Calculated properties

r2SCAN shifted to the HSE06 gap run on Na2LaReN4 [Pmn21] finished: refractive index at long wavelengths = 2.27, electronic permittivity = 5.13, refractive index at 589 nm = 2.39, birefringence at long wavelengths = 0.180, birefringence at 589 nm = 0.228, Abbe number = 13
r2SCAN+rVV10 shifted to the HSE06 gap run on Bi4Te5S [Cm] finished: refractive index at long wavelengths = 4.79, electronic permittivity = 22.9, refractive index at 589 nm = 7.02, birefringence at long wavelengths = 0.239, birefringence at 589 nm = 0.348, onset of direct absorption at 1 per μm = 1.17 eV
r2SCAN shifted to the HSE06 gap run on Er3SiO4(SeO3)2F [Pnna] finished: refractive index at long wavelengths = 1.81, electronic permittivity = 3.28, refractive index at 589 nm = 1.83, birefringence at long wavelengths = 0.080, birefringence at 589 nm = 0.085, Abbe number = 47
r2SCAN+rVV10 shifted to the HSE06 gap run on Sr2PI [R-3m] finished: refractive index at long wavelengths = 2.29, electronic permittivity = 5.27, refractive index at 589 nm = 2.53, birefringence at long wavelengths = 0.003, birefringence at 589 nm = 0.044, onset of direct absorption at 1 per μm = 2.39 eV
r2SCAN+rVV10 shifted to the HSE06 gap run on CsTaH2Cl8 [P-1] finished: refractive index at long wavelengths = 1.84, electronic permittivity = 3.38, refractive index at 589 nm = 1.90, birefringence at long wavelengths = 0.069, birefringence at 589 nm = 0.075, Abbe number = 19
r2SCAN shifted to the HSE06 gap run on AgBO2 [Cc] finished: refractive index at long wavelengths = 1.79, electronic permittivity = 3.20, refractive index at 589 nm = 1.83, birefringence at long wavelengths = 0.096, birefringence at 589 nm = 0.106, Abbe number = 28
r2SCAN+rVV10 shifted to the HSE06 gap run on Al2BiP [I-42d] finished: refractive index at long wavelengths = 3.21, electronic permittivity = 10.3, refractive index at 589 nm = 3.80, birefringence at long wavelengths = 0.027, birefringence at 589 nm = 0.016, onset of direct absorption at 1 per μm = 2.21 eV
r2SCAN+U+rVV10 shifted to the HSE06 gap run on Mo(SO4)2 [P-1] finished: refractive index at long wavelengths = 1.91, electronic permittivity = 3.64, refractive index at 589 nm = 2.48, birefringence at long wavelengths = 0.426, birefringence at 589 nm = 1.710, onset of direct absorption at 1 per μm = 2.04 eV
r2SCAN shifted to the HSE06 gap run on β-zinc orthoarsenite finished: refractive index at long wavelengths = 1.79, electronic permittivity = 3.22, refractive index at 589 nm = 1.83, birefringence at long wavelengths = 0.035, birefringence at 589 nm = 0.037, Abbe number = 32 [experiment: Zn3As2O6 (reinerite, Pbam): refractive index = 1.82 (at 589 nm, greatest principal value)]
r2SCAN+rVV10 shifted to the HSE06 gap run on Rb4Ag2SbAs [Amm2] finished: refractive index at long wavelengths = 2.55, electronic permittivity = 6.51, refractive index at 589 nm = 3.15, birefringence at long wavelengths = 0.389, birefringence at 589 nm = 0.682, onset of direct absorption at 1 per μm = 2.30 eV
r2SCAN shifted to the HSE06 gap run on CsNaThO3 [P2_1/m] finished: refractive index at long wavelengths = 1.76, electronic permittivity = 3.09, refractive index at 589 nm = 1.79, birefringence at long wavelengths = 0.070, birefringence at 589 nm = 0.074, Abbe number = 36
r2SCAN+U+rVV10 shifted to the HSE06 gap run on CdVBr4 [C2/m] finished: refractive index at long wavelengths = 1.99, electronic permittivity = 3.98, refractive index at 589 nm = 2.05, birefringence at long wavelengths = 0.077, birefringence at 589 nm = 0.095, Abbe number = 24
r2SCAN+rVV10 shifted to the HSE06 gap run on BaMgS2 [Pmmn] finished: refractive index at long wavelengths = 2.15, electronic permittivity = 4.61, refractive index at 589 nm = 2.23, birefringence at long wavelengths = 0.046, birefringence at 589 nm = 0.056, Abbe number = 19
r2SCAN shifted to the HSE06 gap run on Sr2Pb2EuCu3O8 [P4/mmm] finished: refractive index at long wavelengths = 2.50, electronic permittivity = 6.25, refractive index at 589 nm = 3.17, birefringence at long wavelengths = 0.245, birefringence at 589 nm = 0.682, onset of direct absorption at 1 per μm = 1.97 eV
r2SCAN+rVV10 shifted to the HSE06 gap run on GaC3NH12 [R3m] finished: refractive index at long wavelengths = 1.58, electronic permittivity = 2.49, refractive index at 589 nm = 1.60, birefringence at long wavelengths = 0.010, birefringence at 589 nm = 0.010, Abbe number = 46
r2SCAN shifted to the HSE06 gap run on Cs4Zn3F10 [Cmce] finished: refractive index at long wavelengths = 1.52, electronic permittivity = 2.30, refractive index at 589 nm = 1.52, birefringence at long wavelengths = 0.002, birefringence at 589 nm = 0.002, Abbe number = 86
r2SCAN+U shifted to the HSE06 gap run on LiMn2GeO6 [P1] finished: refractive index at long wavelengths = 2.30, electronic permittivity = 5.30, refractive index at 589 nm = 2.49, birefringence at long wavelengths = 0.131, birefringence at 589 nm = 0.217, onset of direct absorption at 1 per μm = 2.27 eV
r2SCAN+rVV10 shifted to the HSE06 gap run on Li2CaNpCl8 [P-1] finished: refractive index at long wavelengths = 1.70, electronic permittivity = 2.90, refractive index at 589 nm = 1.73, birefringence at long wavelengths = 0.054, birefringence at 589 nm = 0.060, Abbe number = 37
r2SCAN+rVV10 shifted to the HSE06 gap run on C15H12N4O4 [P-1] finished: refractive index at long wavelengths = 1.83, electronic permittivity = 3.36, refractive index at 589 nm = 1.89, birefringence at long wavelengths = 0.507, birefringence at 589 nm = 0.578, Abbe number = 18
r2SCAN shifted to the HSE06 gap run on Ag2ZrTeO6 [Fm-3m] finished: refractive index at long wavelengths = 2.06, electronic permittivity = 4.23, refractive index at 589 nm = 2.10, Abbe number = 34, onset of direct absorption at 1 per μm = 4.60 eV, calculated onset above band gap = 1.21 eV
r2SCAN+U shifted to the HSE06 gap run on Li2CoRh2O6 [C2/m] finished: refractive index at long wavelengths = 2.64, electronic permittivity = 6.95, refractive index at 589 nm = 2.78, birefringence at long wavelengths = 0.807, birefringence at 589 nm = 1.201, onset of direct absorption at 1 per μm = 1.74 eV
r2SCAN shifted to the HSE06 gap run on CdZnO2 [Cm] finished: refractive index at long wavelengths = 2.18, electronic permittivity = 4.75, refractive index at 589 nm = 2.34, birefringence at long wavelengths = 0.022, birefringence at 589 nm = 0.078, onset of direct absorption at 1 per μm = 1.63 eV
r2SCAN shifted to the HSE06 gap run on Li2Ag4P6O18·2H2O [P-1] finished: refractive index at long wavelengths = 1.63, electronic permittivity = 2.67, refractive index at 589 nm = 1.65, birefringence at long wavelengths = 0.036, birefringence at 589 nm = 0.037, Abbe number = 63
r2SCAN+rVV10 shifted to the HSE06 gap run on AgP3Se6 [C2] finished: refractive index at long wavelengths = 3.23, electronic permittivity = 10.4, refractive index at 589 nm = 4.24, birefringence at long wavelengths = 0.571, birefringence at 589 nm = 1.228, onset of direct absorption at 1 per μm = 1.93 eV
r2SCAN+U shifted to the HSE06 gap run on NiTeO2 [P1] finished: refractive index at long wavelengths = 2.29, electronic permittivity = 5.26, refractive index at 589 nm = 2.47, birefringence at long wavelengths = 0.138, birefringence at 589 nm = 0.223, onset of direct absorption at 1 per μm = 2.73 eV
r2SCAN+rVV10 shifted to the HSE06 gap run on Cs2TlSbCl6 [Fm-3m] finished: refractive index at long wavelengths = 2.07, electronic permittivity = 4.28, refractive index at 589 nm = 2.35, onset of direct absorption at 1 per μm = 1.87 eV, calculated onset above band gap = 0.02 eV, onset of direct absorption at 10 per μm = 2.75 eV
r2SCAN shifted to the HSE06 gap run on cubic lead scandium tantalate finished: refractive index at long wavelengths = 2.42, electronic permittivity = 5.87, refractive index at 589 nm = 2.52, Abbe number = 19, onset of direct absorption at 1 per μm = 3.67 eV, calculated onset above band gap = 0.02 eV [experiment: Pb2ScTaO6 (perovskite): refractive index = 2.443 (single crystal, at 700 nm, prism critical angle)]
r2SCAN shifted to the HSE06 gap run on AgZnF3 [Cmcm] finished: refractive index at long wavelengths = 1.62, electronic permittivity = 2.62, refractive index at 589 nm = 1.64, birefringence at long wavelengths = 0.008, birefringence at 589 nm = 0.008, Abbe number = 48
r2SCAN+rVV10 shifted to the HSE06 gap run on RbTl2IF2 [P2_1/m] finished: refractive index at long wavelengths = 2.04, electronic permittivity = 4.15, refractive index at 589 nm = 2.13, birefringence at long wavelengths = 0.120, birefringence at 589 nm = 0.158, Abbe number = 14
r2SCAN shifted to the HSE06 gap run on Cu3TaTeSe3 [R3m] finished: refractive index at long wavelengths = 2.71, electronic permittivity = 7.32, refractive index at 589 nm = 2.99, birefringence at long wavelengths = 0.058, birefringence at 589 nm = 0.087, onset of direct absorption at 1 per μm = 2.81 eV
r2SCAN shifted to the HSE06 gap + SOC run on PbP6N12H4 [Fmm2] finished: refractive index at long wavelengths = 2.01, electronic permittivity = 4.02, refractive index at 589 nm = 2.05, birefringence at long wavelengths = 0.018, birefringence at 589 nm = 0.022, Abbe number = 33
r2SCAN shifted to the HSE06 gap run on GaNbO4 (gallium niobate) [C2/m] finished: refractive index at long wavelengths = 2.01, electronic permittivity = 4.05, refractive index at 589 nm = 2.06, birefringence at long wavelengths = 0.069, birefringence at 589 nm = 0.074, Abbe number = 33